r2SCAN gives the (011) surface of La2HfRuO6 (P21/c) a surface energy per unit area of 1.5 J/m2.